Simulation summary

PET-MAD, on structures that it relaxed and DFT didn't gives the (11-21) surface of YOsSi (P-62m) (remark: on the YSi side of (11−21), nearest to Os and Si) a barrier to splitting adsorbed N2 by a learned potential, which relaxed the structures of 1.31 eV, a transition-state energy for splitting N2 by a learned potential, which relaxed the structures of -0.04 eV and an energy of N2's fragments side by side by a learned potential, which relaxed the structures of -0.69 eV.
PET-MAD, on structures that it relaxed and DFT didn't gives AsIrOsPTh(0 0 1) surface (No. 129) (remark: on the Th side of (001), nearest to Ir) a barrier to splitting adsorbed N2 by a learned potential, which relaxed the structures of 1.10 eV, a transition-state energy for splitting N2 by a learned potential, which relaxed the structures of -0.77 eV and an energy of N2's fragments side by side by a learned potential, which relaxed the structures of -2.13 eV.